Simulation summary

Compound  Space group  System  Functional  Remark  Result  observed
Al₂GaF₉  No. 123  -1.5% uniaxial deformation along [110]  PBE0@PBE  -  theoretical smallest valence-to-conduction band gap at the same k-point 8.985 eV  -
TiSiO4  F-43m  -  DFT (PBE)  doubtful  effective mass of electrons 3.86 m_0  -
TaLuO₄  No. 115  -  DFT (PBE)  -  theoretical energy gap 2.12 eV  -
Zn₄Ni₃Cu  No. 139  (001) in-plane biaxial strain of +1.6%, no out-of-plane cell relaxation  PET-OMat-S (machine-learned potential)  -  strain energy per atom 5.472 meV/atom; ⟨σ∥⟩ (tension positive) 4.326 GPa  -
fcc Li  -  +3% (111) biaxial strain  MS2  -  theoretical energy gap 0.00 eV  unstrained Li (phase not stated): band gap = 0 eV (a metal, no gap)
WHfLi₂S₆  No. 146  -  DFT (PBE)  -  heat of formation -0.93 eV per atom  -
Zn₂Cd₃Se₅  No. 160  +1.5% (112̄0) biaxial strain  DFT (PBEsol)  -  harmonic average of the effective mass of holes over crystal directions 0.161 m_0; strain energy per atom 3.032 meV/atom; ⟨σ∥⟩ (tension positive) 1.377 GPa  -
AlGa₃N₂AsP  No. 8  +1.5% (010) biaxial strain  DFT-LDA  -  lattice parameter a 7.155 Å; lattice parameter b 6.935 Å; cell length c 5.035 Å; mass density 4.919 g/cc; average nearest-neighbor distance 2.078 Å; smallest first-neighbour distance of nitrogen 1.943 Å  -
Ag2TaSbO6  R-3  -  AM05  -  theoretical smallest valence-to-conduction band gap at the same k-point 1.402 eV  -
K2SnBr6  P4/mnc  -  DFT (PBE)  -  effective mass of electrons 0.51 m_0  -
MgGdIr4  F-43m  -  PET-OMat-S (machine-learned potential)  -  mean atomic volume 17.5 Å³/atom  -
NbTiSr₂O₆  No. 123  -1% (001) biaxial strain  rev-vdW-DF2  -  D(E) averaged from about 0.2 eV below to about 0.2 eV above EF 0.196 states/eV per atom  -